First-principles data

r²SCAN+rVV10 run on NaTlPaCl6 in P-31c, no. 163 finished: magnetisation = 0.041 T
r²SCAN run on Ca2Rh2O7 in Fd-3m, no. 227 finished: magnetisation = 0.35 T, spin polarisation at Fermi level = -100 %
r²SCAN run on Ba4RhTi3O12 in P3m1, no. 156 finished: magnetisation = 0.044 T, spin polarisation at Fermi level = -99 %
r²SCAN run on RbZn3(CO3)4 in R32, no. 155 finished: magnetisation = 0.053 T, spin polarisation at Fermi level = -99 %